DFT results

RPBE//rev-vdW-DF2 predicts that splitting of CCHCC* into co-products CHC* and C2* on the (110) face of molybdenum (remark: not checked against measurements) has a reaction energy for separately adsorbed reactants and products of -1.01 eV.